Computed values

| formula | system | method | remark | Ir-Ir bond length (min) [Å] | upper end of the Ir–Ir bond-length range [Å] | surface–adsorbate Ir–Cl bond length [Å] |
|---|---|---|---|---|---|---|
| O-covered Ir(111) (0.25 ML, fcc sites, 2×2) | surface Ir atom (bonded to 9 Ir, and to Cl of the adsorbate; 1.2 Å below the adsorbate-free surface's top heavy atom; one of 3 alike) beside reacted Cl2 (split into 2 × Cl (on Ir)), surface coverage 0.98 nm⁻² | r2SCAN+rVV10 | other products may be lower | 2.68 | 2.75 | 2.29 |